Simulation summary

- Ba3CaZr4O12 [P-42m]: rSCAN (remark: doubtful: it includes the strain energy of another functional's geometry) alloy formation enthalpy from the I4/mcm parent compounds BaZrO3 and CaZrO3 21.40 meV per atom